DFT results

At the r2SCAN meta-GGA level, intermetallic Hf₅Mo₂ (No. 139) shows a volume of 20.3 Å³/atom.
According to PET-MAD-S 1.6 (machine-learned potential), barium lanthanum niobium oxide (Ba₂LaNbO₆) (No. 12) (-1.5% uniaxial strain along [010]) has an energy relative to the unstrained cell of 1.585 meV/atom and a uniaxial stress, positive in tension of -2.099 GPa.
At the HSE06 hybrid DFT level, C₂H₈ZnN₂O₄Te₂ (No. 14) (at 8 GPa) shows a computed band gap of 2.88 eV.
According to r2SCAN meta-GGA, scheelite-type barium tungstate has an energy of formation of -2.88 eV/atom. Experiment gives BaWO4 (I41/a) a formation enthalpy of -407.7 kcal/mol (298 K).